Simulation summary

Y2Re4GaGeC2 (Amm2) was studied in WC, where its electronic density of states near the Fermi level (within about 0.2 eV) equals 0.419 states/eV per atom. strontium hafnium tin oxide (Sr₂HfSnO₆) (P4/mmm) (at 1.5 gigapascals) was studied in HSE06@PBE, where its calculated smallest direct gap equals 4.553 eV. Within GGA-PBEsol, a sheet of GeSb2Te4 is found to have a harmonic mean of the directional hole effective masses of 0.283 m0. C1 O6 Si1 Ti1 (P2) (in the unit cell of SiGeCO₆) was studied in GGA-PBE, where its average distance from each atom to its closest neighbor equals 1.489 Å and its mean distance d_avg of the 4 nearest atoms from the Ti site equals 1.775 Å.